DFT results

tetragonal Cu2USi2 (P4/nmm), (100) biaxial strain, ε = +1% by SevenNet-l3i5 (machine-learned potential) -> total energy per atom referenced to zero strain 1.811 meV per atom, mean in-plane stress (negative in compression) 1.853 GPa
hexagonal AgCu3 (P63/mmc) by EAM (force field) -> bulk modulus B 111 GPa
InAlAsSb (Pmc21), on the lattice of InAlPSb by DFT (PBEsol) -> modulus of rigidity (Hill average) 26.42 GPa, isotropic Young's modulus in the Voigt–Reuss–Hill (VRH) scheme 70.37 GPa, Hill-averaged Poisson ratio 0.332, polycrystalline longitudinal elastic wave velocity vl 4.480 km s⁻¹, transverse wave speed cT in a polycrystalline solid 2.246 km s⁻¹
orthorhombic Ag2BaGeSe2Te2 (Fmm2) by HSE06 hybrid DFT -> volume per atom 30 Å³ per atom